HSE06+D3(BJ) gives monoclinic tellurium (P21) (remark: doubtful: it includes the strain energy of another functional's geometry) an energy relative to the P41 phase of 40.18 meV per atom.